Simulation summary

[HSEsol] YBa2O4 (space group I4/mmm, No. 139): volume = 17.8 Å³/atom
[PBEsol] Ga2CaTe4 (space group P-42m, No. 111): volume = 35.8 Å³/atom